Computed values

Compound, System, Functional, Remark, Activation barrier relative to the adsorbed reactant [eV], "Transition-state level on the energy profile, with the gas-phase reactant as zero [eV]"
"loss of one H atom from adsorbed SiH₃F to the Mo(111) surface, leaving SiH₂F* and H*", -, rev-vdW-DF2, this method missed its lab check; it probably has a faster way to split, 0.03, -1.45
the reaction Ru(C2H5)Cp(CO)2* → Ru(cyclo[CCHCHCHCH])(C2H5)(CO)2* + H* on Ru(0001) precovered with 5.0 C2H5 per nm², 1.59 nm² cell, r2SCAN+rVV10//rev-vdW-DF2, "the same calculation in rev-vdW-DF2 missed its lab check on clean surfaces' barriers; the layer rearranges into a higher form than its reference, and a lower one may exist; the search may have missed a lower arrangement of the layer", 0.44, -1.17